Compound & Symmetry & System & Method & Remark & Result \\
\hline
MgCd$_{3}$Te$_{4}$ & Amm2 & In replacing Cd (InCd), site 2a at 0 0 0.5, in the growth that favours it most & r2SCAN+rVV10 with HSE06 band edges & further charges may be stable & formation energy ΔE$_{f}$ with the Fermi level at the center of the bandgap 0.05 eV \\
LaY$_{3}$Se$_{6}$ & P2$_{1}$/m & (001) slab, outermost layer a half layer of Y, subsurface Se, from the bulk band edges & HSE06 hybrid DFT & - & conduction band minimum below the vacuum level 3.64 eV \\
Al$_{4}$SnSe$_{7}$ & Pc & H in an interstitial position ($\mathrm{H_{i}}$), in the growth that favours it most & r2SCAN+rVV10 with HSE06 band edges & - & formation energy ΔE$_{f}$ with the Fermi level at the center of the bandgap 1.71 eV \\
Si & - & As–Ni complex ($\mathrm{As_{Si}}$–$\mathrm{Ni_{i}}$) & HSE06 hybrid DFT & As_Si–Ni_i(0) is lower with its parts further apart & association energy for Fermi level at the conduction band minimum (> 0 is attractive) -0.08 eV; association energy for neutral defects (> 0 is attractive) -0.08 eV \\
Y2MgVO6 & P21/c & (001) surface, ending in 2 O over MgV, from the bulk band edges & r2SCAN+U & - & conduction band minimum below the vacuum level 3.64 eV \\
Mn5Si3-type Zr$_{5}$Si$_{3}$ & P6$_{3}$/mcm & (0001) slab, outermost layer a half layer of Zr, subsurface Zr$_{3}$Si$_{3}$ & r2SCAN meta-GGA & - & direction-averaged surface stress (tensile positive) 1.8 N/m \\
Ca$_{2}$MgPt$_{2}$ & Immm & (101) slab, outermost layer a half layer of Mg, subsurface Ca & r2SCAN meta-GGA & - & vacuum work function 2.99 eV \\
BaCu$_{2}$F$_{8}$ & C2 & (20$\bar{1}$) slab, outermost layer F, subsurface F and Cu, from the bulk band edges & HSE06 hybrid DFT & - & ionization potential (IP) 10.42 eV \\
CaGa2Se4 & Fddd & Ca on Ga's site, site 32h at 0.08 0.3 0.25, in the growth that favours it most & r2SCAN with HSE06 band edges & further charges may be stable & defect formation energy at the valence band maximum (q = 0) 2.04 eV; defect formation energy at the valence band maximum (q = -1) 2.76 eV \\
La$_{2}$Mn$_{2}$O$_{3}$Se$_{2}$ & I4/mmm & (103) slab, outermost layer a half layer of MnO, subsurface Se, from the bulk band edges & HSE06 hybrid DFT & - & conduction band minimum below the vacuum level 2.22 eV \\
ZnTe & - & - & r2SCAN+rVV10 with HSE06 band edges & - & p-type pinning level above the valence band edge -0.61 eV; n-type doping limit below the CBM 0.52 eV \\
MgAl2TiO6 & R3 & O vacancy, site 9b at 0.06 0.7 0.28, in the growth that favours it most & r2SCAN with HSE06 band edges & further charges may be stable & defect formation energy at the valence band maximum (q = +2) -4.62 eV; defect formation energy at the valence band maximum (q = +1) -1.19 eV; defect formation energy at the valence band maximum (q = 0) 2.82 eV \\
Ba2LaSbO6 & R-3 & (01-12) surface, ending in O over 2 Ba, from the bulk band edges & r2SCAN meta-GGA & - & ionization potential (IP) 4.27 eV \\
InGaZnO$_{4}$ & P2/m & N–vacancy complex (NO–VO), an ordered alloy & HSE06 hybrid DFT & N_O–v_O(+6) may not be converged; the host may rearrange around N_O–v_O(+4); N_O–v_O(+4) may not be converged & (6+/4+) charge transition level above the VBM 0.55 eV; (6+/4+) charge transition level below the CBM 2.43 eV \\
Sc$_{4}$AsS$_{3}$ & I4/mmm & - & r2SCAN meta-GGA & - & ΔE$_{f}$ -1.99 eV/atom \\
β-MoSi$_{2}$ & - & (10$\bar{1}$1) slab, outermost layer a half layer of Si, subsurface Si, from the bulk band edges & r2SCAN meta-GGA & - & conduction band minimum below the vacuum level 4.22 eV \\